Calculated properties

With HSE, we obtain for tetragonal NdCdAsO in P4/nmm (remark: 4f levels left out) a calculated lowest direct bandgap of 1.68 eV and a calculated E_gap with SO coupling of 1.58 eV. With r²SCAN, we obtain for tetragonal Ti₄NiAg₄ in I4/mmm a shear modulus of 43 GPa and an E-modulus of 114 GPa.